compound; case; functional; remark; result
loss of one H atom from adsorbed C2H5 to the Pt(111) surface, leaving CH3CH* and H*; -; rev-vdW-DF2; -; "carbon-hydrogen distance in the activated complex (bond being broken) 1.51 angstrom; absolute value of the transition-state imaginary frequency, frozen slab 709 1/cm; Bader charge on the adsorbate in the transition state (net) 0.09 e; ZPE correction to the forward barrier -0.14 eV"
conversion of the ring species cyclo[CCHCHCHCHCH]* to cyclo[CCCHCHCHCH]* with release of H* onto Ir(211); -; rev-vdW-DF2; -; "carbon-hydrogen distance in the activated complex (bond being broken) 1.56 angstrom; absolute value of the transition-state imaginary frequency, frozen slab 873 1/cm; Bader charge on the adsorbate in the transition state (net) -0.38 e; ZPE correction to the forward barrier -0.17 eV"
CH2CC* dissociation to CHCC* + H* on the RhAl(110) surface exposing both Al and Rh; -; rev-vdW-DF2; -; "carbon-hydrogen distance in the activated complex (bond being broken) 1.72 angstrom; absolute value of the transition-state imaginary frequency, frozen slab 850 1/cm; Bader charge on the adsorbate in the transition state (net) -1.47 e; ZPE correction to the forward barrier -0.14 eV"
the reaction cyclo[C(C(CH2)2)CHCHC(CH3)CHCH]* → cyclo[C(C(CH2)2)CCHC(CH3)CHCH]* + H* on Ru(10-15); -; rev-vdW-DF2; -; "carbon-hydrogen distance in the activated complex (bond being broken) 1.50 angstrom; absolute value of the transition-state imaginary frequency, frozen slab 820 1/cm; Bader charge on the adsorbate in the transition state (net) -1.04 e; ZPE correction to the forward barrier -0.15 eV"
splitting of chemisorbed CH3C(CH3)N into adsorbed CH3C(CH2)N and a hydrogen adatom on Si-terminated NiSi2(111); -; rev-vdW-DF2; -; "carbon-hydrogen distance in the activated complex (bond being broken) 1.69 angstrom; absolute value of the transition-state imaginary frequency, frozen slab 678 1/cm; Bader charge on the adsorbate in the transition state (net) -1.35 e; ZPE correction to the forward barrier -0.14 eV"
reaction cyclo[CH2CH2CH2CH2CH]* → cyclo[CH2CH2CH2CHCH]* + H* on N-terminated ε-TaN(10-11); -; rev-vdW-DF2; -; "carbon-hydrogen distance in the activated complex (bond being broken) 1.50 angstrom; absolute value of the transition-state imaginary frequency, frozen slab 615 1/cm; Bader charge on the adsorbate in the transition state (net) -0.46 e; ZPE correction to the forward barrier -0.12 eV"
decomposition CH2CH* → C2H2* + H* over MnP-structured RhSi (011), Si termination, axes b < a < c; -; rev-vdW-DF2; -; "carbon-hydrogen distance in the activated complex (bond being broken) 1.76 angstrom; absolute value of the transition-state imaginary frequency, frozen slab 602 1/cm; Bader charge on the adsorbate in the transition state (net) -1.45 e; ZPE correction to the forward barrier -0.15 eV"
the reaction Ti(CH3CH(CH2)CH3)Br3* → Ti(CH3C(CH2)CH3)Br3* + H* on Al-terminated γ-TiAl(110); -; rev-vdW-DF2; further bonds break past the saddle; "carbon-hydrogen distance in the activated complex (bond being broken) 1.50 angstrom; absolute value of the transition-state imaginary frequency, frozen slab 485 1/cm; Bader charge on the adsorbate in the transition state (net) -1.41 e; ZPE correction to the forward barrier -0.13 eV"
loss of one H atom from adsorbed C2H5 to the Mo(110) surface, leaving CH3CH* and H*; -; rev-vdW-DF2; -; "carbon-hydrogen distance in the activated complex (bond being broken) 1.62 angstrom; absolute value of the transition-state imaginary frequency, frozen slab 1060 1/cm; Bader charge on the adsorbate in the transition state (net) -0.76 e; ZPE correction to the forward barrier -0.16 eV"
cleavage of hydrogen from surface-bound CH3C(CH2)CH3, with CH3C(CH2)CH2 and H both staying adsorbed, on tetragonal MoSi2(112) terminated by silicon; -; rev-vdW-DF2; -; "carbon-hydrogen distance in the activated complex (bond being broken) 1.39 angstrom; absolute value of the transition-state imaginary frequency, frozen slab 898 1/cm; Bader charge on the adsorbate in the transition state (net) -0.60 e; ZPE correction to the forward barrier -0.17 eV"
reaction Ni(CH2CHCH2)(Cp)* → Ni(CH2CHCH)(Cp)* + H* on Ni-terminated δ-Ni2Si(100) (axes b < a < c); -; rev-vdW-DF2; -; "carbon-hydrogen distance in the activated complex (bond being broken) 1.66 angstrom; absolute value of the transition-state imaginary frequency, frozen slab 490 1/cm; Bader charge on the adsorbate in the transition state (net) -0.74 e; ZPE correction to the forward barrier -0.18 eV"
conversion of the ring species cyclo[CH(O)CH2CHCHCHCH2CH2CH]* to cyclo[CH(O)CH2CHCHCHCHCH2CH]* with release of H* onto Cu(111); -; rev-vdW-DF2; -; "carbon-hydrogen distance in the activated complex (bond being broken) 1.58 angstrom; absolute value of the transition-state imaginary frequency, frozen slab 997 1/cm; Bader charge on the adsorbate in the transition state (net) -1.05 e; ZPE correction to the forward barrier -0.16 eV"
the reaction CH3C(CH2)OH* → CH3C(CH)OH* + H* on Si-terminated CoSi2(111); -; rev-vdW-DF2; -; "carbon-hydrogen distance in the activated complex (bond being broken) 1.54 angstrom; absolute value of the transition-state imaginary frequency, frozen slab 728 1/cm; Bader charge on the adsorbate in the transition state (net) -0.37 e; ZPE correction to the forward barrier -0.14 eV"
the reaction CCHCHCHO* + O* → CCHCHCO* + OH* on W(110); -; rev-vdW-DF2; -; "carbon-hydrogen distance in the activated complex (bond being broken) 1.52 angstrom; length of the forming H-O bond in the transition state 1.26 angstrom; absolute value of the transition-state imaginary frequency, frozen slab 1459 1/cm; Bader charge on the adsorbate in the transition state (net) -2.77 e; ZPE correction to the forward barrier -0.15 eV"
the reaction CH3C* → CH2C* + H* on Si/Ti-terminated C54-TiSi2(131) (axes a < b < c); -; rev-vdW-DF2; -; "carbon-hydrogen distance in the activated complex (bond being broken) 1.66 angstrom; absolute value of the transition-state imaginary frequency, frozen slab 709 1/cm; Bader charge on the adsorbate in the transition state (net) -1.93 e; ZPE correction to the forward barrier -0.13 eV"
CH2CH* dissociation to C2H2* + H* on the IrAl(110) surface exposing both Al and Ir; -; rev-vdW-DF2; -; "carbon-hydrogen distance in the activated complex (bond being broken) 1.42 angstrom; absolute value of the transition-state imaginary frequency, frozen slab 677 1/cm; Bader charge on the adsorbate in the transition state (net) -0.62 e; ZPE correction to the forward barrier -0.13 eV"
cleavage of hydrogen from surface-bound C2H6, with C2H5 and H both staying adsorbed, on tetragonal WSi2(112) terminated by silicon; -; rev-vdW-DF2; -; "carbon-hydrogen distance in the activated complex (bond being broken) 1.44 angstrom; absolute value of the transition-state imaginary frequency, frozen slab 1225 1/cm; Bader charge on the adsorbate in the transition state (net) -0.36 e; ZPE correction to the forward barrier -0.15 eV"
the reaction CH3NHCHC* → CH2NHCHC* + H* on Ni(111); -; rev-vdW-DF2; -; "carbon-hydrogen distance in the activated complex (bond being broken) 1.58 angstrom; absolute value of the transition-state imaginary frequency, frozen slab 929 1/cm; Bader charge on the adsorbate in the transition state (net) -0.39 e; ZPE correction to the forward barrier -0.19 eV"
elementary step CH2CHCHCH2* + * → CH2CHCHCH* + H* on θ-CuAl2(001) with Al termination; -; rev-vdW-DF2; -; "carbon-hydrogen distance in the activated complex (bond being broken) 1.87 angstrom; absolute value of the transition-state imaginary frequency, frozen slab 532 1/cm; Bader charge on the adsorbate in the transition state (net) -2.73 e; ZPE correction to the forward barrier -0.18 eV"
CH3CHCH2* dissociation to CH3CHCH* + H* on the Al3Sc(111) surface exposing both Al and Sc; -; rev-vdW-DF2; -; "carbon-hydrogen distance in the activated complex (bond being broken) 1.73 angstrom; absolute value of the transition-state imaginary frequency, frozen slab 897 1/cm; Bader charge on the adsorbate in the transition state (net) -1.83 e; ZPE correction to the forward barrier -0.17 eV"
cyclo[CH2CH2CH2CH2CH2]* ⟶ cyclo[CH2CH2CH2CH2CH]* + H* on Mo3Si(110) with Si termination; -; rev-vdW-DF2; the barrier may be too low, as DFT didn't follow the whole path; "carbon-hydrogen distance in the activated complex (bond being broken) 1.80 angstrom; absolute value of the transition-state imaginary frequency, frozen slab 46 1/cm; Bader charge on the adsorbate in the transition state (net) -0.69 e; ZPE correction to the forward barrier -0.11 eV"
reaction HCN* → CN* + H* on Si-terminated ZrSi2(021) (axes c < a < b); -; rev-vdW-DF2; the surface itself rearranges; "carbon-hydrogen distance in the activated complex (bond being broken) 1.64 angstrom; absolute value of the transition-state imaginary frequency, frozen slab 1100 1/cm; Bader charge on the adsorbate in the transition state (net) -2.27 e; ZPE correction to the forward barrier -0.17 eV"
conversion of the ring species cyclo[C(CH2)CHCHCHCH]* to cyclo[C(CH)CHCHCHCH]* with release of H* onto Rh(111); -; rev-vdW-DF2; -; "carbon-hydrogen distance in the activated complex (bond being broken) 1.65 angstrom; absolute value of the transition-state imaginary frequency, frozen slab 802 1/cm; Bader charge on the adsorbate in the transition state (net) -0.28 e; ZPE correction to the forward barrier -0.17 eV"
CH4* dissociation to CH3* + H* on the CoSi(100) surface exposing both Co and Si; -; rev-vdW-DF2; -; "carbon-hydrogen distance in the activated complex (bond being broken) 1.67 angstrom; absolute value of the transition-state imaginary frequency, frozen slab 688 1/cm; Bader charge on the adsorbate in the transition state (net) -0.28 e; ZPE correction to the forward barrier -0.10 eV"
surface reaction Co(acac)2(ads) → Co(CH3C(O)CHC(CH2)O)(acac)(ads) + H(ads) on Co(0001); acac: acetylacetonate; rev-vdW-DF2; it probably has a faster way to split; "carbon-hydrogen distance in the activated complex (bond being broken) 1.46 angstrom; absolute value of the transition-state imaginary frequency, frozen slab 808 1/cm; Bader charge on the adsorbate in the transition state (net) -1.25 e; ZPE correction to the forward barrier -0.14 eV"
the reaction C2H2* → CHC* + H* on N/Ti-terminated TiN(100); -; rev-vdW-DF2; -; "carbon-hydrogen distance in the activated complex (bond being broken) 1.36 angstrom; absolute value of the transition-state imaginary frequency, frozen slab 1060 1/cm; Bader charge on the adsorbate in the transition state (net) -0.22 e; ZPE correction to the forward barrier -0.18 eV"
CH3CH* → CH2CH* + H* on Ru/Si-terminated RuSi(110) with the CsCl structure; -; rev-vdW-DF2; -; "carbon-hydrogen distance in the activated complex (bond being broken) 1.68 angstrom; absolute value of the transition-state imaginary frequency, frozen slab 670 1/cm; Bader charge on the adsorbate in the transition state (net) -0.89 e; ZPE correction to the forward barrier -0.11 eV"
the reaction C2H5* → CH3CH* + H* on Al-terminated Al3Ta(110); -; rev-vdW-DF2; -; "carbon-hydrogen distance in the activated complex (bond being broken) 1.68 angstrom; absolute value of the transition-state imaginary frequency, frozen slab 802 1/cm; Bader charge on the adsorbate in the transition state (net) -1.59 e; ZPE correction to the forward barrier -0.17 eV"
CH3CNCH2* dissociation to CH2CNCH2* + H* on the NiSi(111) surface exposing both Ni and Si; -; rev-vdW-DF2; -; "carbon-hydrogen distance in the activated complex (bond being broken) 1.62 angstrom; absolute value of the transition-state imaginary frequency, frozen slab 891 1/cm; Bader charge on the adsorbate in the transition state (net) -2.05 e; ZPE correction to the forward barrier -0.13 eV"
elementary step CH3CNCH3* → CH3NCCH2* + H* on the Si-terminated (011) surface of IrSi (axes b < a < c); -; rev-vdW-DF2; -; "carbon-hydrogen distance in the activated complex (bond being broken) 1.71 angstrom; absolute value of the transition-state imaginary frequency, frozen slab 572 1/cm; Bader charge on the adsorbate in the transition state (net) -0.66 e; ZPE correction to the forward barrier -0.17 eV"